Computed values

[r²SCAN] hexagonal GaPt₂Si₂ (space group P6₃/mmc): enthalpy of formation = -0.6 eV per atom
[r²SCAN] tetragonal AlCu₃S₄ (space group I-42m): enthalpy of formation = -0.6 eV per atom
[HSE] rhombohedral ZnHgSeS (space group R3m): enthalpy of formation = -0.6 eV per atom
[r²SCAN] tau-manganese aluminum (space group P4/mmm): enthalpy of formation = -0.3 eV per atom; vs expt.: MnAl (phase not stated): formation enthalpy -43.4 kJ/mol
[r²SCAN] SrAu2Zn4 (space group P42/mnm): enthalpy of formation = -0.4 eV per atom
[r2SCAN+rVV10] monoclinic In₃AsTeSe₂ (space group Cm): enthalpy of formation = -0.5 eV per atom
[r²SCAN] Ni31Si (space group I4/mmm): enthalpy of formation = 0.0 eV per atom
[r2SCAN+rVV10] trigonal Mg₅Te₄Se (space group P3m1): enthalpy of formation = -1.1 eV per atom
[r²SCAN] orthorhombic Zn₂PtCa (space group Pnma): enthalpy of formation = -0.7 eV per atom
[r²SCAN] tetragonal MnCd₄Te₅ (space group I-4): enthalpy of formation = -0.6 eV per atom
[r2SCAN+rVV10] tetragonal SnMgCs₂Te₄ (space group I-42m): enthalpy of formation = -0.9 eV per atom
[r2SCAN+rVV10] orthorhombic TiHf₂N (space group Immm): enthalpy of formation = -1.1 eV per atom